Crystal	Space group	Case	Functional	Remark	Result
InAl3As4	P-43m	interstitial Co, an ordered alloy	r²SCAN	-	Bader charge of the Co atom (defect charge +2) 0.50 e; Bader charge of the Co atom (defect charge +1) 0.18 e; Bader charge of the Co atom (defect charge 0) -0.30 e; Bader charge of the Co atom (defect charge -1) -0.66 e
amorphous oxide of In and Zn in the atomic ratio 1:2	-	O atom (bonded to 4 Zn; 3.05 Å from the defect) at an O vacancy (charge 0; the missing O was bonded to 2 In and 2 Zn; nearest metals In at 1.8 Å, Zn at 1.8 Å, Zn at 2.5 Å, In at 2.7 Å and Zn at 3.1 Å)	HSE06 on r2SCAN geometries	such values missed their lab check; a learned potential made the glass	quadrupole coupling C_Q of ¹⁷O -3.91 MHz
surface reaction Mo(cyclo[C(CHCH$_3$)CHCHCHCH])_ads → Mo_ads + cyclo[C(CHCH$_3$)CHCHCHCH]_ads on Mo(110)	-	-	harmonic transition-state theory on RPBE//rev-vdW-DF2	an adsorbate's ring lies on the surface, and has nearly left its metal	log10 of the forward rate constant in s⁻¹ (200 °C) 11.8; log10 of the forward rate constant in s⁻¹ (300 °C) 12.1; log10 of the forward rate constant in s⁻¹ (400 °C) 12.2
freestanding Hf$_{0.5}$Zr$_{0.5}$O$_2$ membrane with (011) faces and 8 cation layers, derived from the monoclinic P21/c polymorph	-	Hf and Zr in alternate planes, with 3 × (O replaced by 2 F) on each face per 38 Å² cell	r2SCAN+rVV10	not checked against measurements	surface stress along the cell's 5.11 Å edge (positive if tensile) 0.51 N/m; surface stress perpendicular to the cell's 5.11 Å edge (positive if tensile) -0.98 N/m; magnitude of the shear surface stress along the cell's 5.11 Å edge 1.94 N/m
adsorbate-free AlN(10-10)	-	ordered monolayer of the sulfonic acid C8H18O3S (R-SO3H → RSO3* + H*, R = octyl, H* on a surface anion), 4.32 molecules per nm², 2 per cell	optB88-vdW on rev-vdW-DF2 geometries	not checked against measurements	reaction energy per molecule (from the uncoated surface and the gas, negative if favourable) -5.35 eV
vitreous HfO$_2$	-	one triplet O2 molecule, at one cell's lowest site, centred 1.62 Å from the nearest atom of the undisturbed glass, closest contact O to Hf 2.27 Å	r2SCAN+rVV10	not checked against measurements; a learned potential made the glass; bonds of the glass change; the search can miss sites where the gas takes an electron or reacts	solution energy (from the free gas, negative if bound) 1.73 eV; zero-point correction to the solution energy 0.06 eV
Ni$_2$Al$_3$	P-3m1	Bi diffusion via vacancies, starting from Bi on Ni's site and a vacancy of Ni, whose lowest pair has Bi moved to Al's site, rich limits set by the pure elements or spontaneous vacancies, ignoring other compounds	RPBE on r2SCAN geometries	the same calculation in r2SCAN missed its lab check; an upper bound; diffusion in real samples may be far faster	activation energy of diffusion with equilibrium vacancies (Ni-rich) 2.88 eV; activation energy of diffusion with equilibrium vacancies (Al-rich) 1.40 eV
wurtzite CdSe	P63mc	Ir on Cd's site	r2SCAN+rVV10	this charge state isn't settled	distance from the Ir atom to its nearest neighbour, Se (charge +1) 2.43 Å; displacement of the Ir atom from the lattice site (charge +1) 0.03 Å
HCOOH* → HCO* + OH* on CO/Ir(111) (CO precoverage = 7.8 nm⁻²)	-	1.03 nm² cell	RPBE//rev-vdW-DF2	the layer rearranges into a higher form than its reference, and a lower one may exist; the reactant is unbound in this method, so this means little	activation barrier from the adsorbed reactant 0.98 eV
AlH$_3$(N(CH$_3$)$_3$) on Rh(111) with 11.9 Al nm⁻² preadsorbed	-	1.01 nm² cell	RPBE//rev-vdW-DF2	the same calculation in rev-vdW-DF2 missed its lab check on clean surfaces; the search may have missed a lower arrangement of the layer	adsorption energy (negative if bound) -0.89 eV
Hf(OH)F$_2$-OHf(OH)$_3$ + HF + H$_3$O⁺ (aq), TS3 of Hf-O cleavage, HfO$_2$ cluster model	-	3 further explicit waters, etchant at 1 mol/L, its parts already together, a path on which the metal first binds the new group; at this point: Hf-O breaks	ωB97M-V/SMD//B3LYP-D4	-	Hf-O Wiberg bond order (bond to the leaving group) 0.12; intrinsic atomic orbital charge on the central Hf 1.88 e; intrinsic atomic orbital charge on the leaving O -0.81 e
diamond-cubic germanium	Fd-3m	(P$_{Ge}$ + V$_{Ge}$) complex, at the measured lattice, charge 0, spin 1/2, about Cs symmetry, nucleus: Ge with 3 Ge at 2.46 to 2.48 Å, with the most spin	PBEsol on HSE06 geometries	probably depends on the cell's size; sensitive to the k-mesh	net spin on the atom (in its Voronoi cell) 0.205 electrons
amorphous InGaZnO_x (In/Ga/Zn molar ratio 1/4/1)	-	Ga atom (bonded to 4 O; 3.88 Å from the defect) at an O vacancy holding one H (charge -1; as H on metal; the missing O was bonded to 1 In and 2 Ga; nearest metals In at 1.7 Å, Ga at 1.9 Å, Ga at 1.9 Å, Ga at 3.2 Å and Ga at 3.6 Å)	r²SCAN	not checked against measurements; a learned potential made the glass; metals trap two of the electrons, and in HSE06 such forms are almost never as stable as charge +1; without the cell's charged background, about 0.2 eV higher per unit of positive charge; with the core hole its sign may differ	initial-state Ga 1s binding-energy shift (relative to its element's mean in the defect-free film) -0.24 eV; initial-state Ga 1s binding-energy shift (relative to the same atom without the defect) -0.13 eV
trimolybdenum silicide	Pm-3n	Cl$_{i}$, another low site, Cl next to 1 Si and 3 Mo, 1.39 Å from the nearest ideal Si site	r²SCAN	-	shortest Cl-Si distance 2.03 Å; shortest Cl-Mo distance 2.17 Å
bare Ru(0001)	-	ordered monolayer of C6H6O (R-OH → RO* + ½ H2, R = phenyl), 4.54 molecules per nm², 2 per cell	rev-vdW-DF2	this kind of calculation missed its lab check; such tilts were far too large	mean tilt of the tails from the surface normal 38.5 degrees
amorphous InGaZnO_x (In/Ga/Zn molar ratio 3/2/1)	-	O atom (neighbours Ga at 1.91 Å (which has 5 O), Zn at 1.97 Å (4 O), Ga at 1.98 Å (4 O), In at 2.23 Å (6 O); 2.34 Å from the defect) at an O vacancy (charge 0; the missing O was bonded to 1 In, 2 Ga and 1 Zn; nearest metals In at 1.6 Å, Ga at 1.6 Å, Ga at 2.7 Å, Zn at 3.1 Å and Ga at 3.2 Å), 1 eV broadening, energy scale calibrated to ZnO's measured peak	LAK with a full core hole on r2SCAN geometries	not checked against measurements; a learned potential made the glass; the structure isn't a minimum in HSE06	peak cross-section of the O K-edge absorption (1st of 3 peaks) 1.20 Mb; peak cross-section of the O K-edge absorption (2nd of 3 peaks) 0.73 Mb; peak cross-section of the O K-edge absorption (3rd of 3 peaks) 0.80 Mb
aqueous [Ni(C3H4N2)2(OH)(H2O)3]⁺	-	octahedral, triplet, ligand bound by 2 ring N, protonated at ring N ×2; ligand, in any protonation state: pyrazole	B3LYP-D4/C-PCM with 12 explicit outer waters	-	mean bond length from Ni to the ligand's ring N 2.079 Å; mean bond length from Ni to hydroxide 2.054 Å; mean bond length from Ni to water 2.142 Å; number of hydrogen bonds donated to the outer waters 7; number of hydrogen bonds accepted from the outer waters 4
amorphous oxide of Ga and Zn in the atomic ratio 1:2	-	Ga atom (bonded to 4 O; 2.28 Å from the defect) at interstitial H (charge +1; as a hydroxyl; nearest metals Ga at 2.3 Å, Zn at 2.4 Å, Ga at 2.4 Å, Ga at 2.6 Å and Zn at 2.7 Å)	r²SCAN	not checked against measurements; a learned potential made the glass; without the cell's charged background, about 0.2 eV higher per unit of positive charge; with the core hole its sign may differ	initial-state Ga 1s binding-energy shift (relative to its element's mean in the defect-free film) 0.40 eV; initial-state Ga 1s binding-energy shift (relative to the same atom without the defect) 0.40 eV
tetragonal (P42/nmc) Hf0.75Zr0.25O2 with La on 6.25% of the cation sites and compensating vacancies on 1.56% of the O sites	-	stress-free, one quasi-random Hf23Zr7La2O63 cell	r2SCAN+rVV10	the tetragonal cell is distorted, and is tetragonal only on average	volume per cation site 33.88 Å³
titanium diboride	P6/mmm	AlB2-type structure, in tension along [10-10], other stresses relaxed	PBEsol	not checked against measurements	engineering tensile strain at the peak stress 16 %
zinc-blende gallium monophosphide	-	(O$_{P}$ + V$_{Ga}$) complex, charge 0, spin 1, about C3v symmetry, nucleus: P with 4 Ga at 2.36 to 2.39 Å, 3.93 Å from the atom with the most spin, mean of 6 alike	HSE06	the isotropic part lacks core polarization	principal ³¹P hyperfine value (smallest in size) 5.67 MHz; principal ³¹P hyperfine value (middle in size) 6.00 MHz; principal ³¹P hyperfine value (largest in size) 29.5 MHz
gaseous Nb(O)Et3	-	name: triethyloxoniobium	PBE0-D3(BJ)//ωB97X-D3(BJ)	not checked against measurements	vertical ionization energy 8.98 eV; adiabatic ionization energy (the cation is rearranged) 7.76 eV; vertical electron affinity 0.09 eV; adiabatic electron affinity 0.59 eV; anion vertical detachment energy 1.07 eV
titanium disilicide	Fddd	self-supporting film (orientation (010), thickness 0.62 nm), with a the shortest axis and c the longest, 9 atomic layers, both faces Si-terminated and cut 0.72 Å above the next Ti layer, with 4.9 H atoms/nm² adsorbed in an ordered layer on the top face	r²SCAN	this method missed its lab check on elements' work functions	work function (mean of the top and bottom faces) 4.57 eV
β-Si3N4(0001) with 6.0 NH2 and 6.0 NH per nm²	-	band of the bend of NH bonded to two Si (mixed with the torsion of NH2 bonded to Si; the lower in wavenumber of 2 such; one mode per cell) at the reacting site after the step N-H* + HfCl4 → N-HfCl3* + HCl, 1.5 nm² cell	PBEsol	not checked against measurements; the product may have lower forms	infrared intensity (per cell, field normal to the surface) 0.0 km/mol
2-atom In cluster on clean Si(100), p(2×2) asymmetric-dimer reconstruction	-	lowest form found, unreacted with the surface	rev-vdW-DF2	the same calculation in r2SCAN+rVV10 missed its lab check	binding energy per atom against isolated adatoms (positive if bound) 0.05 eV; energy to detach one atom as an isolated adatom 0.10 eV; binding energy per atom against free atoms (positive if bound) 2.63 eV
layered Ruddlesden-Popper perovskite Ba$_4$Ti$_3$O$_{10}$	-	(001) film at -2% biaxial strain, space group I4/mmm	LDA	not checked against measurements	strain energy relative to the stress-free cell 163.5 meV per formula unit; mean in-plane stress (positive if tensile) -6.5 GPa
diamond (carbon)	-	Ag$_{C}$, charge -1, spin 1, about C3v symmetry, nucleus: C with 4 C at 1.51 to 1.55 Å, 3.98 Å from the atom with the most spin, mean of 3 alike	r2SCAN on HSE06 geometries	-	net spin on the atom (in its Voronoi cell) 0.023 electrons
gaseous Co(MeCp)2	-	name: bis(methylcyclopentadienyl)cobalt	G0W0@ωB97X-D3(BJ)//ωB97X-D3(BJ)	not checked against measurements	binding energy of occupied level 19 (counted from the highest, with levels of like energy grouped) 13.2 eV; binding energy of occupied level 20 (counted from the highest, with levels of like energy grouped) 13.4 eV; binding energy of occupied level 21 (counted from the highest, with levels of like energy grouped) 13.6 eV; binding energy of occupied level 22 (counted from the highest, with levels of like energy grouped) 13.8 eV; binding energy of occupied level 23 (counted from the highest, with levels of like energy grouped) 14.2 eV; binding energy of occupied level 24 (counted from the highest, with levels of like energy grouped) 14.2 eV
HF$_2$⁻ attack on Zn(OH)(H$_2$O)$_2$–OGa(OH)$_2$(H$_2$O) with Zn–O bond rupture in water (molecular model of indium, gallium, zinc or tin oxides such as IGZO or ITO)	-	3 further explicit waters, etchant at 1 mol/L, a path on which the metal first binds the new group	r2SCAN-D4/SMD//B3LYP-D4	this method missed its lab check; includes the metal's uptake of water; the metal may hold too few waters; forms with a further bridge, which can be much lower, were left out	Gibbs energy of the reactant complex relative to the separated reactants (25 °C) -31.6 kJ/mol; Gibbs energy of the first intermediate relative to the separated reactants (with the bond whole and a new group other than water on the metal, 25 °C) -38.3 kJ/mol; Gibbs energy of the second transition state relative to the separated reactants (Zn-F forms, 25 °C) -24.6 kJ/mol; Gibbs energy of the second intermediate relative to the separated reactants (with the bond whole and a new group other than water on the metal, 25 °C) -42.3 kJ/mol
arsenic vacancy with an added fluorine atom near the interface of Al$_2$O$_3$ deposited on cation-terminated In$_{0.5}$Ga$_{0.5}$As(001)	-	7.9 Å into the In0.5Ga0.5As from interface 1, the upper cation-terminated (001) face of In0.5Ga0.5As against Al2O3	r²SCAN	one site in one model; not checked against measurements	binding energy (positive if bound) relative to a free F atom (charge +1 before and after) 4.47 eV; binding energy (positive if bound) relative to a free F atom (charge 0 before and after) 5.19 eV; binding energy (positive if bound) relative to a free F atom (Fermi level at the VBM of In0.5Ga0.5As) 4.80 eV; binding energy (positive if bound) relative to a free F atom (Fermi level at mid-gap of In0.5Ga0.5As) 4.80 eV; binding energy (positive if bound) relative to a free F atom (Fermi level at the CBM of In0.5Ga0.5As) 4.89 eV
bixbyite (Ia-3) Y$_2$O$_3$ with a hydroxylated (111) face carrying bridging OH at an areal density of 3.1 nm⁻²	-	surface O atom (bonded to 2 Y, and to Si of the adsorbate; 0.2 Å above the adsorbate-free surface's top heavy atom) beside the adsorbed product of the step O-H* + SiH3(NiPr2) → O-SiH3* + HNiPr2, coverage 0.52 per nm²	r2SCAN+rVV10	the product may have lower forms	shortest bond length O-Y 2.41 Å; longest bond length O-Y 2.48 Å; bond length O-Si (to the adsorbate) 1.61 Å
(110) MgF$_2$	-	ligand transfer F* + SiBr4 → Br* + SiFBr3, which hands Br to a top Mg atom (originally bonded to 5 F), 1.58 nm² cell	ωB97M-V//r2SCAN+rVV10	not checked against measurements; the ligand ends on another atom	reaction energy (from the separated reactants to the separated products) -0.18 eV; desorption energy of the gaseous product 0.46 eV